Calculated properties

| formula | symmetry | system | theory | result |
|---|---|---|---|---|
| LiSbSe2 (010) surface | Cm, No. 8 | 11.4 Å thick layer | RPBE | E_vac − E_CBM 4.41 eV |
| sinoite (disilicon dinitride oxide) | - | Sb dopant on a Si site (SbSi), substitution level 1/12 | PET-OMat-S+D3(BJ) (machine-learned potential) | ΔE_sub 6.06 eV |